| Formula | Symmetry | Case | Functional | Result |
|---|---|---|---|---|
| CuBC<sub>4</sub>N<sub>4</sub> | P-43m | biaxially strained by -2.4% in the (111) plane | HSE06+BSE | electron–hole binding energy of the lowest direct excitonic state 1.508 eV; spectral position of the lowest-energy bright exciton 3.493 eV; index of refraction at 589 nm (excitons included) 1.973 |
| Hg<sub>3</sub>PClI<sub>2</sub> | Pm | - | DFT (PBEsol) | lowest optical phonon frequency at Γ (imaginary shown as negative) 23.90 cm^-1 |